Computed values

Task: estimate the PBE+D3(BJ) result for rhombohedral Bi3SbI12 (#146).
Answer: formation energy -0.77 eV/atom

Task: estimate the PET-OMat-S (machine-learned potential) result for trigonal Ge3Si (#156).
Answer: formation energy 0.02 eV/atom

Q: What does PBE give for a rock-salt ScN(110) slab (thickness t = 9.6 Å)?
A: The average distance from each atom to its closest neighbor is 2.124 angstrom, the film thickness measured between the outermost atomic centers is 7.761 angstrom and the closest atom–atom distance is 2.099 angstrom.

Task: estimate the PBEsol result for Ta5B6 (Cmmm).
Answer: density of states within about 0.4 eV of the Fermi energy 0.249 states/eV per atom

Task: estimate the PBEsol result for orthorhombic ZrTi2N3 (#71).
Answer: density of states within about 0.2 eV of the Fermi energy 0.413 states/eV per atom

Task: estimate the rVV10 result for a neutral Sn-site vacancy (V_Sn) in monoclinic SnGe3S2Se2 (#6) (cell size N_atoms = 32).
Answer: average outward breathing displacement of the defect's nearest neighbours 0.151 angstrom and max. displacement of host atoms 0.389 angstrom

Q: What does PBEsol give for a neutral Nb-site vacancy (V_Nb) (next to 4 C and 2 N) in monoclinic Hf4Nb2C3N3 (#6) (24-atom host supercell, chemical potentials taken from the elemental phases)?
A: The E_form is 4.50 eV.

Task: estimate the r2SCAN result for Sb on the Si site (Sb_Si) (site 3 of 4) in monoclinic SiC (#8) (substituted fraction x = 1/16).
Answer: net magnetic moment of the simulation cell (spin only) 0.999 μ_B and maximum atom-resolved spin moment 0.165 μ_B